Calculated properties

compound, space group, system, theory, remark, result, experiment
YCuSi (yttrium copper silicide), P63/mmc, "aluminum-for-silicon substitution, substitution level 1/8", hybrid DFT (HSE06), -, density of states within about 0.4 eV of the Fermi level 0.263 states/eV per atom, -
ordered GeS0.125Se0.375Te0.5, Pm, "neutral germanium vacancy (site 5 of 8), 32-atom supercell, referenced to the pure elements", hybrid DFT (HSE06), doubtful: it includes the strain energy of another functional's geometry, formation energy 0.62 eV, -
AlPtW3Mo2Ti, P1, -, EAM (force field), -, volume 16.6 Å³ per atom, -
cation-ordered rock-salt lithium orthoniobate, -, "potassium-for-lithium substitution, substitution level 1/12", HISS, -, computed widest gap near the Fermi level 6.748 eV; computed gap between filled and empty levels 6.748 eV, -
Mg-Ni-Ga compound Mg3Ni2Ga, Fd-3m, "neutral carbon in an interstitial position, 24-atom supercell, referenced to the pure elements", optB88-vdW, doubtful: it includes the strain energy of another functional's geometry, formation energy 1.91 eV, -
Pt-Ag compound Pt3Ag2, -, "thin film exposing the (0001) face, ~12 Å thick, outermost Pt replaced by Ru", HSE12s, doubtful, work function 4.55 eV, -
Nb2Mo2AlC3, P63/mmc, -, DFT (PBEsol), -, density of states within about 0.4 eV of the Fermi level 0.466 states/eV per atom, -
MgZn3V2O8, R-3m, -, DFT (r2SCAN), -, magnetic moment 0.14 μB per atom, -
NbRhCoGa, F-43m, "(110) surface, 8.6 Å film", hybrid DFT (HSE06), -, computed band gap 0.00 eV, -
Ti3Nb3Al10, Cmmm, "Ta substituting for Nb (next to 12 Al), 1 in 6", hybrid DFT (HSE06), -, density of states within about 0.4 eV of the Fermi level 0.356 states/eV per atom, -
Sc-Pd-Zn compound Sc4Pd3Zn, P4/mmm, -, SG4, -, density of states within about 0.4 eV of the Fermi level 0.726 states/eV per atom, -
Na2MgSnSe4 (sodium magnesium tin selenide), I-4, "(100) facet, 13.8 Å thick", DFT-LDA, -, ionization energy 5.86 eV, -
rhodium diarsenide (RhAs2), P21/c, "(001) facet, 8.4 Å thick", vdW-DF-cx, -, work function 4.98 eV, -
GeSiO4, P21/c, "(001) surface, 9.4 Å film", HSE06@PBE, -, computed band gap 4.57 eV, -
BaLaF5 (barium lanthanum fluoride), C2/c, "neutral fluorine vacancy (3-fold site), 28-atom supercell, referenced to the pure elements", r²SCAN+rVV10, doubtful: it includes the strain energy of another functional's geometry, formation energy 6.75 eV, -
Fe-Co-Ga compound Fe4CoGa, P4/mmm, "tin-for-gallium substitution, substitution level 1/4", PET-OMat-S (machine-learned potential), -, substitution energy 0.96 eV, -
Ba4As2ClI, P2/m, "Se substituting for Cl, 1 in 4", AM05, doubtful: it includes the strain energy of another functional's geometry, substitution energy 1.42 eV, -
Y2BiO2 (yttrium bismuth oxide), I4/mmm, "gallium-for-bismuth substitution, substitution level 1/5", r²SCAN+SOC, -, substitution energy 1.55 eV, -
cubic rubidium hexaiodopalladate, -, -, SCAN+rVV10, doubtful: the gap is so narrow that the bands may be crossed or inverted, computed smallest direct gap 0.114 eV, -
La4AgZn3, P4/mmm, "Sc substituting for La (next to 4 Ag, 6 La and 4 Zn), 1 in 16", DFT (PBEsol), -, substitution energy -0.06 eV, -
8H-silicon carbide, P63mc, "iron-for-silicon substitution (site 1 of 4), x_Fe = 3.12%", rSCAN, -, computed widest gap near the Fermi level 0.631 eV; computed gap between filled and empty levels 0.631 eV, "undoped SiC (8H, P63mc): band gap 2.86 eV (indirect, exciton gap)"
V-Mo compound V5Mo2, C2/m, -, hybrid DFT (HSE06), doubtful: it includes the strain energy of another functional's geometry, formation energy -0.10 eV per atom, -
Ta-Fe compound Ta5Fe, P4/mmm, "(101) facet, 6.0 Å thick", DFT (PBEsol), -, magnetic moment 0.00 μB per atom, -
Y-Pd-Zn compound YPdZn, P-62m, "(10-10) facet, 6.2 Å thick", r²SCAN+D3(BJ), -, surface energy 1.67 J/m², -